DFT results

HSE06 gives a Si_C-Hᵢ pair in 4H-carborundum in P6₃mc (on the hexagonal site of C, net spin 1 μB at charge 0 and 0 μB at charge -1, in a metastable form at charge -1) (remark: one charge is never the lowest (negative U); such values missed their lab check) an energy released on relaxing charge state 0 from the equilibrium geometry of charge state -1 to its own of 0.81 eV, a mean number of phonons emitted (Huang–Rhys factor) on relaxing in charge state 0 from the charge -1 geometry of 9.8, a ħΩ (charge 0, 0/-1 configuration coordinate) of 80 meV, an energy released on relaxing charge state -1 from the equilibrium geometry of charge state 0 to its own of 0.79 eV, a mean number of phonons emitted (Huang–Rhys factor) on relaxing in charge state -1 from the charge 0 geometry of 9.8 and a ħΩ (charge -1, 0/-1 configuration coordinate) of 77 meV. HSE06 ΔSCF on r2SCAN geometries predicts that an O atom (neighbours In at 2.11 Å (which has 5 O), In at 2.16 Å (5 O), In at 2.18 Å (6 O), In at 2.49 Å (6 O); 3.35 Å from the defect) at an O vacancy with one H 2.8 Å away (charge -1; as H on metal; the missing O was bonded to 2 In and 1 Zn; the metals nearest to the vacant site are In at 1.8 Å, Zn at 1.9 Å, In at 2.5 Å, Zn at 2.7 Å and In at 3.6 Å) in amorphous In-Zn-O with In:Zn = 5:1 (remark: not checked against measurements; a learned potential made the glass; it may ionize in a larger cell; metals trap two of the electrons, and in HSE06 such forms are almost never as stable as charge +1; without the cell's charged background, about 0.2 eV higher per unit of positive charge) has a core-electron binding energy shift ΔCEBE of O 1s from the O mean in the defect-free film of -0.19 eV. B2GP-PLYP-D3(BJ)//ωB97X-D3(BJ) gives the gas-phase ion-pair formation e⁻ + Si(NMe2)3(OiPr) → Si(NMe2)2(OiPr)⁻ + NMe2⁺ (rearranged) + e⁻ (remark: not checked against measurements) a thermochemical onset at 0 K of 8.94 eV. harmonic transition-state theory on r2SCAN+rVV10//rev-vdW-DF2 predicts that MoF₆* → MoF₅* + F* on Si-terminated tetragonal MoSi₂(112) with 7.3 F/nm² preadsorbed (1.24 nm² cell) (remark: the same calculation in rev-vdW-DF2 missed its lab check on clean surfaces' barriers; the surface itself rearranges; the layer rearranges into a higher form than its reference, and a lower one may exist; may include a further rebuilding of the surface; any barrier to entering the layer is left out; the saddle is mainly another motion than the bond's breaking; may be too fast, as any rise to the separated fragments isn't counted) has a log10 of the unblocked reaction probability per gas-surface encounter at 300 °C (no blocking by the layer) of 0.0. r2SCAN gives Ca migration by the interstitial mechanism in zinc-blende GaAs in F-43m (path: the lowest for long-range travel, charge +2) (remark: this method missed its lab check) a migration volume (positive if pressure raises the barrier) of 7.2 Å³, a ∂E_m/∂ε_biax in the (001) plane, tensile strain positive of -37 meV/%, a lowest (signed) strain coefficient of the migration energy among orientations, under uniaxial tension along [110] of -66 meV/% and a max. dE_m/dε over orientations (uniaxial stress ∥ [110], tensile ε > 0) of 29 meV/%. r2SCAN gives one impact of a neutral 25 eV Ar atom on chlorinated m-HfO₂(1̄11) with 2.3 terminal Cl and 6.9 bridging Cl per nm² (incident along the normal, aimed at a point 0.1 Å from the middle of the widest gap between the top atoms, on a line that passes 0.14 Å from O 0.6 Å below the top and 1.89 Å from Hf 0.1 Å below the top, slab at 0 K) (remark: not checked against measurements; one trajectory, not a mean) a reaction energy for initial slab + free projectile → relaxed slab + outgoing species at rest of 2.25 eV. HSE06 predicts that a V_N–2F complex near the Al₂SiO₅/GaN(0001) interface (1.5 Å into the GaN from interface 1, the Ga face, (0001), of GaN against Al2SiO5) (remark: one site in one model; not checked against measurements) has a dissociation energy into 2 free F atoms, Fermi level at the CBM of GaN of 8.41 eV. r2SCAN gives a Sn_Ge-Liᵢ pair in germanium (at the measured lattice, charge +1, C2v symmetry, local vibrational mode: the 2nd highest of 3) a harmonic vibrational frequency of 375 cm⁻¹, an ω_harm (64-site cell, 1 k-point) of 377 cm⁻¹ and a harmonic vibrational wavenumber after ⁷Li → ⁶Li substitution of the defect Li atom of 400 cm⁻¹. optB88-vdW//rev-vdW-DF2 predicts that the reaction Si2Cl6* → SiCl2SiCl3* + Cl* on Si-terminated NbSi2(10-12) precovered with 7.8 Cl per nm² (1.53 nm² cell) (remark: the same calculation in rev-vdW-DF2 missed its lab check on clean surfaces' barriers; the surface itself rearranges; counts from the reactant's rearranged layer; only an estimate, as no saddle converged; it binds differently on the clean surface) has a transition-state destabilization relative to the clean surface, both energies referenced to the gas (positive = less stable) of 1.94 eV. HISS gives an Al_Ga-Fᵢ pair in indium gallium zinc oxide in P2/m (with its cations ordered, net spin 2 μB at charge +1 and 1 μB at charge 0) (remark: the same atoms are lower as another defect; such values missed their lab check) a ħΩ (charge +1, +1/0 configuration coordinate) of 28 meV, an energy released on relaxing charge state 0 from the equilibrium geometry of charge state +1 to its own of 1.45 eV, a mean number of phonons emitted (Huang–Rhys factor) on relaxing in charge state 0 from the charge +1 geometry of 43, a ħΩ (charge 0, +1/0 configuration coordinate) of 31 meV and a PL band width W(0 K) for electron capture by the +1 state of 0.54 eV. ωB97M-V//ωB97X-D3(BJ) predicts that gaseous Mn(SiH3)(CO)4⁺ (rearranged, cation of: tetracarbonyl(silyl)manganese) has a ground state multiplicity M of 2. r2SCAN predicts that Ti-doped 3C-SiC (F-43m, 7.6×10²⁰ cm⁻³, 1.56% of Si sites substituted) (periodic array of neutral dopants, at the undoped r2SCAN lattice, no spin-orbit coupling) (remark: not checked against measurements) has a host-core-aligned shift of the valence band maximum (VBM) with doping of -0.045 eV, a valence-band-edge spectral weight after doping of 98 %, a Ti contribution to the valence band maximum of 1.0 %, an E_C(doped) − E_C(undoped) with the host cores aligned of 0.006 eV, a fraction of spectral weight preserved at the conduction band edge of 95 % and a Ti character at the bottom of the conduction band of 3.5 %. optB88-vdW//rev-vdW-DF2 predicts that surface decomposition of CH₂C(CH₂)NH* to CH₂C(CH₂)N* + H* on the Al termination of NiAl(100) (remark: the same calculation in rev-vdW-DF2 missed its lab check) has an activation energy from the adsorbed reactant of 1.24 eV. rev-vdW-DF2 gives solid Na(C10H20O5)(hfac) (C10H20O5 has SMILES C1COCCOCCOCCOCCO1) (molecular crystal, space group P-1, 2 formula units per primitive cell, an ordered model of a disordered crystal) a mean Na–O bond distance of 2.471 angstrom, a closest intermolecular H···H contact of 2.08 angstrom, a shortest intermolecular fluorine–hydrogen contact distance of 2.42 angstrom, a shortest intermolecular oxygen–hydrogen contact distance of 2.51 angstrom and a shortest intermolecular sodium–fluorine contact distance of 3.54 angstrom. r2SCAN gives Niᵢ in gallium mononitride (charge 0) a Bader charge of one N atom 2.8 Å from the defect center of -1.59 e, a Bader charge of one N atom 3.1 Å from the defect center of -1.61 e, a Bader charge of one N atom 3.2 Å from the defect center of -1.61 e, a Bader charge of one N atom 3.3 Å from the defect center of -1.60 e, a mean Bader charge on 2 N atoms at 3.5 Å from the defect centre of -1.60 e and a Bader charge of one Ga atom 3.6 Å from the defect center of 1.63 e. LAK on r2SCAN geometries gives an O atom (bonded to 2 In and 1 Ga; 2.77 Å from the defect) at an O vacancy holding two H (charge +2; as one H on metal and a hydroxyl; the missing O was bonded to 2 In and 1 Ga; nearest metals Ga at 1.8 Å, In at 2.0 Å, In at 2.3 Å, In at 3.2 Å and In at 3.5 Å) in amorphous In-Ga-Zn oxide (In:Ga:Zn = 10:1:1) (remark: such values missed their lab check; a learned potential made the glass) a ¹⁷O quadrupole coupling C_Q (eQV_zz/h) of 4.42 MHz. HSE06 predicts that Mn_Ti in rutile titanium(IV) oxide (charge +1, spin 2, about C1 symmetry, nucleus: O with 1 Mn at 1.96 Å and 2 Ti at 2.19 Å, 1.96 Å from the atom with the most spin) (remark: a lower, rearranged state exists) has a ¹⁷O HFC principal value A_ii (lowest in magnitude) of 18.6 MHz, an oxygen-17 hyperfine interaction tensor eigenvalue with the middle absolute value of 20.9 MHz, a ¹⁷O HFC principal value A_ii (greatest in magnitude) of -76.8 MHz and a core-polarisation term of the isotropic ¹⁷O HFCC of 27.1 MHz. r2SCAN+rVV10 predicts that a gain peak (mostly the O-H stretch of weakly hydrogen-bonded OH bonded to Si) in the infrared difference spectrum (after less before, reacting groups only, field normal to the surface, 20 cm-1 line width) of the step O-HfCl3* + O → O-HfOCl2* + Cl (earlier: HfCl4 binds at O-H and loses Cl as HCl) on OH-terminated α-cristobalite SiO₂(101) with 4.9 single Si-OH groups per nm² (1.6 nm² cell) (remark: not checked against measurements; the product may have lower forms) has a ΔI_IR gained per cell (equal-height single line) of 13 km/mol. r2SCAN predicts that an O atom (bonded to 3 In and 1 Zn; 3.63 Å from the defect) at interstitial H (charge +1; as a hydroxyl; nearest metals Zn at 2.5 Å, In at 2.7 Å, Zn at 2.7 Å, In at 2.8 Å and In at 3.5 Å) in amorphous mixed oxide of indium, gallium and zinc in the atomic proportions 2:1:2 (remark: not checked against measurements; a learned potential made the glass; includes a lasting rearrangement of the glass; without the cell's charged background, about 0.2 eV higher per unit of positive charge; with the core hole its sign may differ) has an O 1s BE shift (initial state only) vs. mean O BE of the defect-free film of 0.64 eV and an O 1s binding energy shift in the initial-state approximation, relative to the same atom without the defect of 0.12 eV. r2SCAN predicts that an In atom (bonded to 5 O; to 4 O without the defect; 2.59 Å from the defect) at interstitial H (charge +1; as a hydroxyl; nearest metals Ga at 2.5 Å, In at 2.6 Å, In at 2.6 Å, In at 2.8 Å and Zn at 3.2 Å) in amorphous mixed oxide of indium, gallium and zinc in the atomic proportions 2:3:1 (remark: such values missed their lab check, which had only other elements; a learned potential made the glass; includes a lasting rearrangement of the glass) has a ¹¹⁵In NQCC (C_Q) of -340 MHz and a quadrupole asymmetry parameter η of 0.66. r2SCAN predicts that 4H-SiC (P63mc) with Mg on 2.78% of the C sites (1.3×10²¹ cm⁻³) (periodic array of neutral dopants, site beside 4 Si (quasi-cubic), at the undoped r2SCAN lattice, site symmetry 1, no spin-orbit coupling) (remark: not checked against measurements) has a calculated undoped host band gap of 2.605 eV. r2SCAN predicts that an O atom (bonded to 4 In at 2.15 to 2.32 Å) in amorphous In-Ga-O with In:Ga = 2:1 (defect-free, quenched sample 4) (remark: such values missed their lab check; a learned potential made the glass) has a ¹⁷O quadrupole coupling C_Q (eQV_zz/h) of -1.70 MHz and a quadrupole asymmetry parameter η of 0.70. r2SCAN+rVV10 on rescaled rev-vdW-DF2 geometries gives interstitial hydrogen just below the ruthenium (101̄1) surface (the most weakly bound atom of an adsorbed layer of 15.1 H atoms/nm² (10 per cell), with the others left on the surface, most stable site up to 2.15 Å deep) (remark: the same calculation in rev-vdW-DF2 missed its lab check on pure metals) a ΔE vs. H(ads) of 0.88 eV. harmonic transition-state theory on RPBE//rev-vdW-DF2 gives the reaction CO* → C* + O* on Mo(110) precovered with 2.3 acac per nm² (1.75 nm² cell, acac: acetylacetonate) (remark: the layer has a lower arrangement that the search missed) a log10(k_f/s⁻¹) at 200 °C of 0.9, a log10(k_f/s⁻¹) at 300 °C of 2.8, a log10(k_f/s⁻¹) at 400 °C of 4.2 and a 300 °C reverse rate constant per site at unit coverages, log10(k/s⁻¹) of -8.3.